Simulation summary

crystal, symmetry, case, functional, a_iso(¹⁷O) [MHz], uniaxial hyperfine constant b of the oxygen-17 nucleus (A∥ = a + 2b) [MHz], ¹⁷O quadrupolar coupling constant CQ [MHz], Voronoi atomic spin population ρ [electrons]
quartz (silica), "P3_221, trigonal", "sulfur–hafnium defect pair (S_{O}–Hf_{Si}), charge +1, spin 1/2, about C1 symmetry, nucleus: O with 1 Si at 1.61 Å and 1 Hf at 1.89 Å, 2.9 Å from the atom with the most spin", DD-PBE0 on HSE06 geometries, -4.65, -2.59, -3.01, 0.015